Simulation summary

At the r2SCAN+rVV10 level, a surface O atom (bonded to 5 Al; 2.2 Å below the adsorbate-free surface's top heavy atom) beside the adsorbed product of the step Hf(NEtMe)4 → Hf(NEtMe)3* + NEtMe* on clean (0001) face of Al₂O₃ in the alpha phase (coverage 0.73 per nm²) (remark: the product may have lower forms) shows a shortest bond length O-Al of 1.86 Å and a longest bond length O-Al of 2.20 Å.